Relaxed structures from a DFT study of Cu on Al's site at the Al core of the 30° Shockley partial in AlAs (F-43m)

They can include metastable forms and reference structures, such as a clean host or a free molecule. Learned potentials proposed many of the starting structures, and made any amorphous part.

The defect in the dipole's cell (Al287As288Cu, charge +1, net moment 1 μB), relaxed in r2SCAN:
576
Lattice="21.4726 -19.6914 0.9582 20.3661 19.6914 -0.876 0 0 16.0645" pbc="T T T"
As 12.513 9.415 -0.368
Al 14.847 10.233 -0.257
Al 28.769 10.239 -0.311
As 17.219 6.143 -0.197
As 24.187 6.134 -0.158
Al 19.543 6.954 -0.162
Al 26.495 6.957 -0.212
As 19.513 9.412 -0.186
As 26.464 9.41 -0.226
Al 21.834 10.225 -0.178
As 14.87 12.7 -0.247
As 21.833 12.684 -0.154
Al 17.204 13.516 -0.171
Al 24.147 13.5 -0.18
As 21.946 2.857 -0.07
Al 17.29 3.689 -0.125
Al 24.253 3.677 -0.09
As 17.264 15.98 -0.102
As 24.169 15.959 -0.111
Al 19.6 16.81 -0.066
Al 15.243 0.418 0.049
As 12.997 -0.458 0.131
As 19.768 -0.413 0.064
As 26.717 -0.422 0.086
Al 22.078 0.402 0.056
As 17.593 -3.684 0.206
Al 19.905 -2.868 0.177
Al 13.018 -2.921 0.282
Al 26.901 -2.875 0.252
As 29.336 -6.964 0.398
As 31.677 -3.616 0.398
Al 10.744 -6.303 0.463
Al 31.663 -6.101 0.492
As 10.78 -3.893 0.469
As 8.402 -7.012 0.591
Al 6.102 -2.9 0.705
Al 34.03 -2.845 0.785
As 6.148 -0.427 0.844
Al 3.908 0.445 0.943
As 41.242 -0.415 1.027
As 34.235 -0.38 1.108
Al 38.935 0.419 1.056
As 4.236 2.887 1.196
Al 6.597 3.685 1.269
Al 34.564 3.766 1.434
As 6.653 6.145 1.375
As 34.587 6.21 1.495
Al 9 6.93 1.56
Al 11.346 10.255 1.619
As 11.442 2.82 1.669
As 32.243 3.05 1.659
As 13.708 6.139 1.717
Al 29.946 7.027 1.67
As 29.937 9.467 1.685
As 9.597 -0.612 1.754
Al 13.766 3.68 1.793
As 27.659 6.154 1.793
Al 16.039 6.956 1.796
Al 23.025 6.95 1.849
As 16.021 9.417 1.763
As 22.993 9.407 1.828
Al 18.349 10.232 1.818
Al 25.306 10.223 1.79
As 18.361 12.694 1.839
As 25.298 12.678 1.813
As 18.462 2.863 1.908
As 25.416 2.86 1.928
Al 20.779 3.679 1.926
Al 27.711 3.696 1.851
As 20.709 6.135 1.856
Al 20.686 13.512 1.862
As 20.735 15.974 1.935
Al 23.056 16.806 1.921
Al 21.072 -15.984 2.146
As 16.314 -0.411 2.112
As 23.249 -0.423 2.079
As 30.106 -0.427 2.068
Al 11.787 0.405 2.058
Al 18.619 0.412 2.073
Al 25.545 0.406 2.064
Al 32.25 0.673 2.068
As 18.752 -16.814 2.171
As 21.142 -13.524 2.236
As 21.08 -3.691 2.195
Al 16.442 -2.868 2.217
Al 23.395 -2.878 2.205
Al 16.532 -12.68 2.291
Al 23.466 -12.707 2.25
As 16.532 -10.227 2.326
As 23.49 -10.246 2.284
Al 18.846 -9.416 2.282
Al 25.818 -9.434 2.332
As 18.823 -6.96 2.271
As 25.811 -6.972 2.309
Al 21.139 -6.147 2.258
As 14.142 -3.701 2.31
As 28.101 -3.691 2.299
Al 14.183 -6.159 2.35
Al 28.14 -6.155 2.381
Al 9.564 -3.013 2.394
Al 30.43 -2.862 2.351
As 30.495 -10.284 2.478
Al 11.893 -9.44 2.461
As 11.881 -6.994 2.495
As 32.837 -6.957 2.526
Al 7.24 -6.205 2.612
Al 35.18 -6.166 2.712
As 7.253 -3.754 2.664
Al 7.498 0.416 2.731
As 35.235 -3.698 2.777
Al 37.591 -2.889 2.875
As 2.83 -0.42 2.955
Al 0.537 0.423 2.995
As 37.811 -0.43 3.064
Al 35.535 0.415 3.094
As 7.819 2.825 3.263
As 35.678 2.877 3.406
Al 33.436 7.008 3.525
Al 10.189 3.59 3.61
As 10.182 6.073 3.597
As 12.513 9.412 3.65
Al 31.11 3.844 3.685
As 31.105 6.267 3.672
Al 12.512 6.936 3.703
Al 28.777 10.251 3.709
As 14.947 2.858 3.841
As 17.213 6.136 3.82
Al 26.499 6.965 3.804
As 19.514 9.412 3.829
As 26.47 9.42 3.791
Al 14.847 10.23 3.761
Al 21.835 10.23 3.837
As 14.869 12.698 3.773
Al 24.161 13.513 3.835
As 21.953 2.86 3.947
As 28.869 2.878 3.866
Al 17.278 3.677 3.895
Al 24.258 3.682 3.928
As 24.192 6.138 3.86
Al 19.538 6.952 3.855
As 21.843 12.692 3.861
Al 17.203 13.509 3.85
As 17.258 15.972 3.926
As 24.214 15.978 3.902
Al 19.591 16.804 3.955
As 22.219 -16.809 4.148
As 19.804 -0.416 4.08
As 26.692 -0.427 4.104
Al 15.089 0.411 4.086
Al 22.102 0.406 4.078
Al 28.969 0.417 4.068
Al 17.619 -15.978 4.198
Al 24.552 -15.982 4.168
As 17.611 -3.692 4.222
As 24.578 -3.697 4.235
Al 19.918 -2.871 4.195
As 12.75 -0.425 4.194
As 17.672 -13.518 4.284
As 24.625 -13.523 4.261
Al 19.989 -12.698 4.252
Al 26.96 -12.711 4.331
As 20.003 -10.238 4.288
Al 15.377 -9.421 4.346
Al 22.324 -9.424 4.289
As 15.355 -6.969 4.342
As 22.307 -6.965 4.274
Al 24.632 -6.156 4.303
Al 17.664 -6.148 4.281
Al 12.959 -2.879 4.303
Al 26.899 -2.879 4.276
As 13.07 -10.245 4.436
As 26.994 -10.246 4.353
As 29.341 -6.957 4.413
As 31.699 -3.614 4.414
Al 29.329 -9.435 4.461
Al 10.688 -6.142 4.488
Al 31.672 -6.108 4.505
As 10.645 -3.653 4.5
As 8.394 -6.989 4.611
Al 6.172 -2.897 4.716
Al 34.072 -2.881 4.784
As 6.43 -0.431 4.809
Al 4.087 0.415 4.928
As 34.382 -0.431 5.106
As 41.215 -0.423 5.062
Al 38.929 0.424 5.108
Al 32.235 0.677 5.068
As 4.264 2.871 5.202
Al 6.613 3.676 5.268
Al 34.589 3.776 5.439
As 6.662 6.14 5.378
As 34.595 6.215 5.516
Al 9.004 6.931 5.569
Al 11.346 10.257 5.635
As 11.398 2.79 5.71
As 32.284 3.023 5.655
As 13.696 6.12 5.737
Al 29.951 7.015 5.704
As 29.939 9.458 5.704
Al 13.742 3.654 5.819
As 27.66 6.155 5.81
Al 16.031 6.945 5.812
As 16.018 9.407 5.779
As 22.989 9.407 5.844
Al 18.347 10.226 5.834
Al 25.302 10.22 5.806
As 25.291 12.674 5.834
As 18.466 2.864 5.921
As 25.419 2.86 5.947
Al 20.781 3.68 5.941
Al 27.709 3.701 5.867
As 20.709 6.136 5.871
Al 23.024 6.951 5.864
As 18.364 12.688 5.856
Al 20.688 13.51 5.875
As 20.742 15.972 5.945
Al 23.063 16.81 5.925
As 16.33 -0.418 6.066
As 23.26 -0.42 6.111
As 30.26 -0.377 6.066
Al 18.628 0.411 6.059
Al 25.561 0.406 6.105
As 18.751 -16.809 6.194
Al 21.072 -15.978 6.166
As 21.084 -3.688 6.218
Al 16.441 -2.873 6.216
Al 23.401 -2.876 6.228
As 21.141 -13.519 6.253
Al 16.541 -12.676 6.309
Al 23.464 -12.697 6.268
As 16.534 -10.224 6.348
As 23.493 -10.237 6.3
Al 18.85 -9.414 6.302
As 18.824 -6.957 6.293
As 25.82 -6.962 6.325
Al 14.186 -6.166 6.349
Al 21.142 -6.145 6.278
As 14.143 -3.71 6.287
As 28.123 -3.675 6.314
Al 11.659 0.392 6.276
Al 11.895 -9.449 6.444
Al 25.822 -9.426 6.35
As 11.883 -7.004 6.441
Al 28.151 -6.145 6.399
Al 30.453 -2.833 6.358
As 30.496 -10.282 6.491
As 32.837 -6.953 6.545
Al 7.232 -6.213 6.641
Al 9.535 -3.008 6.632
Al 35.181 -6.168 6.735
As 7.229 -3.767 6.718
As 35.232 -3.697 6.809
Al 37.586 -2.883 6.901
As 2.867 -0.414 6.905
Al 0.571 0.425 6.975
Al 7.365 0.44 6.954
As 37.769 -0.418 7.103
Al 35.494 0.472 7.154
As 9.539 -0.603 7.255
As 7.779 2.859 7.3
As 35.673 2.911 7.434
Al 33.437 7.017 7.548
Al 10.166 3.608 7.639
As 10.173 6.086 7.615
Al 31.123 3.761 7.703
As 31.126 6.206 7.686
Al 12.508 6.939 7.719
As 12.512 9.415 7.665
Al 28.767 10.239 7.723
As 17.217 6.144 7.836
Al 26.493 6.956 7.824
As 19.512 9.413 7.848
As 26.463 9.409 7.806
Al 14.849 10.227 7.776
As 14.874 12.693 7.789
As 14.969 2.86 7.854
As 28.864 2.892 7.887
Al 17.288 3.69 7.908
Al 24.254 3.679 7.947
As 24.186 6.135 7.875
Al 19.541 6.955 7.871
Al 21.832 10.227 7.855
As 21.832 12.686 7.88
Al 17.207 13.51 7.865
Al 24.146 13.502 7.853
As 17.27 15.974 7.94
As 24.167 15.96 7.923
As 21.948 2.857 7.963
Al 19.605 16.808 7.97
As 19.771 -0.412 8.099
As 26.78 -0.415 8.115
Al 15.241 0.419 8.082
Al 22.082 0.403 8.097
Al 29.072 0.456 8.069
As 22.229 -16.808 8.159
Al 17.627 -15.972 8.224
Al 24.562 -15.983 8.173
As 17.594 -3.685 8.239
Al 19.906 -2.868 8.211
As 12.995 -0.458 8.163
As 17.675 -13.513 8.305
As 24.63 -13.523 8.268
Al 19.993 -12.695 8.271
Al 26.966 -12.719 8.341
As 20.008 -10.236 8.305
Al 22.329 -9.42 8.307
As 22.316 -6.96 8.291
Al 17.654 -6.143 8.299
Al 24.64 -6.148 8.32
As 24.595 -3.687 8.251
Al 13.016 -2.921 8.314
Al 26.921 -2.872 8.296
As 26.996 -10.251 8.367
Al 15.368 -9.416 8.364
As 15.34 -6.96 8.361
As 29.34 -6.957 8.432
As 31.687 -3.608 8.436
As 13.051 -10.223 8.453
Al 29.33 -9.436 8.478
Al 10.743 -6.304 8.495
Al 31.669 -6.104 8.525
As 10.778 -3.893 8.5
As 8.401 -7.011 8.624
Al 6.1 -2.899 8.738
Al 34.056 -2.882 8.819
As 6.147 -0.426 8.877
Al 3.907 0.445 8.978
As 34.329 -0.418 9.13
As 41.269 -0.418 9.064
Al 38.973 0.423 9.113
As 4.235 2.887 9.229
Al 6.596 3.685 9.301
As 6.653 6.145 9.407
Al 34.599 3.776 9.494
As 34.594 6.217 9.535
Al 8.999 6.93 9.592
As 11.441 2.82 9.701
As 32.279 3.044 9.733
As 13.707 6.139 9.749
Al 29.954 7.012 9.706
As 29.94 9.456 9.711
Al 11.344 10.257 9.651
As 9.595 -0.612 9.787
Al 13.765 3.68 9.825
As 27.663 6.151 9.824
Al 16.038 6.957 9.83
As 16.02 9.418 9.799
Al 25.305 10.223 9.822
As 25.297 12.678 9.845
Al 32.325 0.659 9.883
As 18.461 2.864 9.939
Al 27.713 3.696 9.91
As 20.708 6.136 9.888
Al 23.024 6.951 9.883
As 22.991 9.408 9.86
Al 18.348 10.232 9.852
As 18.36 12.693 9.877
Al 20.684 13.512 9.897
As 25.421 2.858 9.959
Al 20.778 3.68 9.958
As 20.735 15.973 9.973
Al 23.055 16.806 9.957
As 16.312 -0.411 10.144
As 23.279 -0.418 10.107
Al 11.786 0.405 10.09
Al 18.616 0.412 10.105
Al 25.588 0.405 10.108
As 18.759 -16.808 10.214
Al 21.079 -15.98 10.182
As 21.087 -3.686 10.226
Al 16.441 -2.868 10.249
Al 23.404 -2.873 10.239
As 30.199 -0.402 10.158
As 21.146 -13.521 10.269
Al 16.54 -12.676 10.33
Al 23.47 -12.703 10.283
As 23.494 -10.241 10.316
Al 18.85 -9.412 10.316
As 18.826 -6.956 10.303
As 25.819 -6.964 10.342
Al 21.143 -6.143 10.29
As 14.142 -3.702 10.342
As 28.121 -3.678 10.339
As 16.535 -10.224 10.359
Al 25.822 -9.428 10.365
Al 14.182 -6.16 10.382
Al 28.148 -6.146 10.419
Al 9.563 -3.013 10.426
Al 30.46 -2.863 10.414
As 30.494 -10.284 10.51
Al 11.894 -9.443 10.493
As 11.88 -6.997 10.525
As 32.834 -6.955 10.563
Al 7.239 -6.204 10.644
Al 35.179 -6.171 10.746
As 7.253 -3.754 10.696
As 35.233 -3.712 10.821
Al 7.497 0.416 10.765
Al 37.584 -2.888 10.912
As 2.832 -0.421 10.992
Al 0.54 0.422 11.041
As 37.816 -0.429 11.091
Al 35.543 0.427 11.192
As 7.819 2.825 11.296
As 35.681 2.891 11.47
Al 10.189 3.59 11.642
As 10.181 6.073 11.63
Al 33.436 7.011 11.571
As 31.111 6.251 11.698
Al 12.511 6.938 11.735
As 12.511 9.414 11.682
Al 28.78 10.247 11.736
Al 31.117 3.82 11.796
Al 26.501 6.964 11.838
As 26.471 9.42 11.82
Al 14.845 10.234 11.796
As 14.863 12.701 11.813
As 14.946 2.858 11.873
As 28.869 2.876 11.909
Al 17.278 3.678 11.927
As 17.212 6.136 11.853
As 24.194 6.137 11.889
Al 19.538 6.952 11.888
As 19.514 9.412 11.863
Al 21.835 10.229 11.87
As 21.843 12.691 11.894
Al 17.197 13.513 11.885
Al 24.161 13.512 11.868
As 24.215 15.977 11.936
As 21.953 2.859 11.975
Al 24.259 3.68 11.96
As 17.249 15.975 11.965
Al 19.583 16.805 11.991
As 19.807 -0.415 12.106
As 26.752 -0.414 12.136
Al 15.088 0.411 12.118
Al 22.108 0.405 12.1
As 22.219 -16.809 12.185
Al 17.617 -15.974 12.243
Al 24.551 -15.983 12.202
Al 19.919 -2.87 12.225
As 12.75 -0.426 12.226
Al 29.059 0.428 12.206
As 17.677 -13.513 12.322
As 24.625 -13.524 12.294
Al 19.992 -12.695 12.286
As 20.005 -10.235 12.32
Al 22.326 -9.421 12.321
As 22.31 -6.962 12.306
Al 24.635 -6.151 12.336
Al 17.666 -6.146 12.313
As 17.612 -3.69 12.252
As 24.586 -3.692 12.266
Al 12.959 -2.88 12.335
Al 26.909 -2.869 12.319
Al 26.959 -12.712 12.363
As 26.992 -10.248 12.385
Al 15.378 -9.419 12.38
As 15.356 -6.967 12.373
As 29.338 -6.961 12.449
As 13.07 -10.242 12.467
Al 29.327 -9.436 12.494
Al 10.689 -6.143 12.519
Al 31.664 -6.097 12.543
As 10.645 -3.653 12.531
As 31.695 -3.616 12.471
As 8.395 -6.992 12.639
Al 6.172 -2.897 12.749
Al 34.064 -2.824 12.811
As 6.431 -0.431 12.843
As 34.229 -0.396 13.04
Al 4.088 0.414 12.964
As 41.2 -0.422 13.101
Al 38.905 0.416 13.155
As 4.265 2.87 13.236
Al 6.613 3.675 13.3
As 6.662 6.139 13.411
Cu 32.249 0.679 13.545
Al 34.522 3.791 13.494
As 34.602 6.233 13.554
Al 9.003 6.931 13.602
As 11.398 2.79 13.742
As 32.273 2.985 13.706
Al 29.956 7.016 13.731
As 29.939 9.46 13.731
Al 11.345 10.259 13.667
As 13.696 6.12 13.769
As 27.661 6.157 13.84
Al 16.031 6.946 13.845
As 16.017 9.409 13.812
Al 25.305 10.219 13.837
Al 13.743 3.655 13.851
Al 27.707 3.7 13.907
As 20.71 6.135 13.902
Al 23.026 6.949 13.895
As 22.991 9.406 13.875
Al 18.347 10.227 13.867
As 18.363 12.689 13.888
As 25.293 12.673 13.865
Al 20.687 13.51 13.908
As 18.466 2.864 13.951
As 25.415 2.857 13.976
Al 20.782 3.679 13.971
As 20.741 15.972 13.978
Al 23.061 16.81 13.957
As 16.331 -0.418 14.096
As 23.256 -0.421 14.131
Al 18.629 0.411 14.086
Al 25.559 0.4 14.118
As 18.748 -16.815 14.233
Al 21.066 -15.982 14.203
As 21.083 -3.688 14.248
Al 16.442 -2.873 14.248
As 30.284 -0.386 14.172
As 21.138 -13.523 14.287
Al 16.54 -12.667 14.345
Al 23.461 -12.701 14.301
As 23.487 -10.243 14.332
Al 18.851 -9.409 14.335
As 18.825 -6.954 14.325
Al 21.142 -6.144 14.309
As 14.143 -3.709 14.319
As 28.106 -3.699 14.35
Al 23.399 -2.876 14.256
Al 11.66 0.392 14.309
As 16.538 -10.216 14.381
Al 25.816 -9.434 14.383
As 25.809 -6.974 14.358
Al 14.187 -6.165 14.381
Al 28.137 -6.155 14.432
Al 30.417 -2.802 14.399
As 30.495 -10.283 14.524
Al 11.894 -9.446 14.477
As 11.883 -7.002 14.472
As 32.833 -6.953 14.578
Al 7.235 -6.216 14.671
As 7.231 -3.77 14.749
Al 9.537 -3.009 14.664
Al 35.169 -6.147 14.768
As 35.21 -3.678 14.842
Al 37.56 -2.866 14.931
As 2.861 -0.414 14.938
Al 0.562 0.421 15.009
Al 7.367 0.44 14.986
As 37.684 -0.401 15.13
Al 35.357 0.455 15.104
As 9.541 -0.603 15.287
As 7.781 2.859 15.332
As 35.65 2.894 15.456
As 10.174 6.086 15.648
Al 33.425 7.024 15.575
Al 10.166 3.608 15.672
Al 31.12 3.782 15.676
As 31.112 6.23 15.727
Al 12.508 6.94 15.751
As 14.97 2.86 15.886
As 28.861 2.883 15.912
Al 29.007 0.426 16.041
As 22.229 -16.811 16.192
Al 24.561 -15.985 16.206
Al 17.596 -15.983 16.251
As 17.67 -13.521 16.336
As 24.628 -13.526 16.301
Al 19.985 -12.701 16.303
As 20.004 -10.241 16.337
Al 22.324 -9.426 16.339
As 22.309 -6.967 16.323
Al 17.654 -6.142 16.331
As 24.579 -3.697 16.283
Al 26.964 -12.722 16.373
As 26.994 -10.255 16.399
Al 15.366 -9.412 16.396
As 15.34 -6.957 16.393
Al 24.632 -6.155 16.351
As 13.05 -10.216 16.487
Al 29.327 -9.44 16.509
